formula, symmetry, case, theory, remark, result, observed
Ag2SnAsSe2S2, "P1, triclinic", 1:1 superlattice, DFT-PBEsol, -, heat of formation -0.18 eV atom⁻¹, -
CsTlNiSe2, "Imm2, orthorhombic", -, DFT-PBEsol, doubtful: the gap is so narrow that the bands may be crossed or inverted, theoretical energy band gap 0.08 eV, -
MnCo3Ga4, "P4/mmm, tetragonal", -, DFT-PBEsol, -, electronic DOS in a window of about ±0.4 eV centered on the Fermi energy 0.533 states/eV per atom; spin polarization P close to the Fermi level -4.53 %; max. atomic spin moment ms 2.371 μB; MAE per atom (> 0 for easy axis) 0.059 meV atom⁻¹; E_MCA/V (easy axis positive) 0.797 MJ/m³; orbital moment of the most magnetic element 0.026 μB, -
FePtAuCu, I-4m2, -, r2SCAN+rVV10, -, theoretical energy band gap 0.00 eV, -
SnSe2, I-42d, -, PBEsol+D3(BJ), doubtful: it relaxed to a cell whose proportions differ from the given one's by over 8%, strong-absorption edge at α = 10 × 10⁴ cm⁻¹ 1.569 eV; reflectance at 589 nm 37.37 %; real part of the complex refractive index at 589 nm 3.248; extinction coefficient k at 589 nm 1.642; real part of the complex refractive index at 193 nm 1.436; extinction coefficient k at 193 nm 2.174, SnSe2 (P-3m1): refractive index 2.88 (along c)
Co2GaGe, Fm-3m, -, DFT (LDA), -, magnetic moment per atom 0.28 μ_B/atom, -
Cs2AuCuTeSe, "C2/m, monoclinic", 2:2 superlattice, DFT-r2SCAN, -, me* 0.36 m0, -
InCl, "Fm-3m, cubic", -, HISS, -, theoretical energy band gap 2.23 eV, -
Al2SeSBrCl, "Pm, monoclinic", 1:1 superlattice, rev-vdW-DF2, -, strong-absorption edge at α = 10 × 10⁴ cm⁻¹ 4.206 eV; reflectance at 589 nm 15.33 %; real part of the complex refractive index at 589 nm 2.287; extinction coefficient k at 589 nm 0.000; real part of the complex refractive index at 193 nm 2.026; extinction coefficient k at 193 nm 1.381, -
BSe, -, "2D form, two monolayers stacked with a 180° twist, selenium over hollow sites", N12-SX, -, theoretical energy band gap 3.35 eV, -
Fe3CuBi4Te4, "Pm, monoclinic", -, SevenNet-0 (machine-learned potential), not the ground state; doubtful: it relaxed to a cell whose proportions differ from the given one's by over 8%, incompressibility 24 GPa, -
Sr2Ag2PBi, "P3m1, trigonal", -, DFT-HSE06, -, electronic DOS in a window of about ±0.4 eV centered on the Fermi energy 0.031 states/eV per atom, -